[r2SCAN] Ti7Mo2Al3 (I4/mmm): magnetization M = 0.28 Bohr magnetons per atom
[G0W0@r2SCAN] Rb2Li2SnO4 (C2/m, #12): calculated E_g,dir − E_g (G0W0, no excitonic effects) = 0.29 eV